Calculated properties

crystal, functional, computed Eg(Al₀.₈₇₅Ga₀.₁₂₅P₀.₁₂₅Sb₀.₈₇₅) [eV]
interface of Al₀.₈₇₅Ga₀.₁₂₅P₀.₁₂₅Sb₀.₈₇₅ with In₀.₆₈₇₅Al₀.₃₁₂₅P₀.₅Sb₀.₅ grown on InAs(001), HSE06 + SOC, 1.38